First-principles data

formula  case  theory  remark  lower limit of log10 of the uptake rate on Mo(110) over that on SiO2 (150 °C)  lower limit of log10 of the uptake rate on Mo(110) over that on SiO2 (250 °C)  lower limit of log10 of the uptake rate on Mo(110) over that on SiO2 (350 °C)  upper limit of log10 of the uptake rate on Mo(110) over that on SiO2 (150 °C)  upper limit of log10 of the uptake rate on Mo(110) over that on SiO2 (250 °C)  upper limit of log10 of the uptake rate on Mo(110) over that on SiO2 (350 °C)
bare Mo(110) versus amorphous SiO2 with 4.1 OH per nm²  initial uptake of bis(ethylbenzene)molybdenum after the inhibitor ethanol (100 Pa; a layer with a one-molecule gap in each cell wherever it stays), precursor at 10 Pa  transition-state theory on r2SCAN+rVV10 (no better than guessing on published processes)  this method missed its lab check on sticking probabilities; first steps on ideal surfaces, not a film's selectivity; one patch of a glass that a learned potential made; the limits are for a further step that takes 1 s or no time; the slab has a lower form; this approach missed its lab check on selectivity; uptake on Mo(110) is rough; uptake on SiO2 is rough  0.0  -0.1  -0.1  1.5  3.8  5.4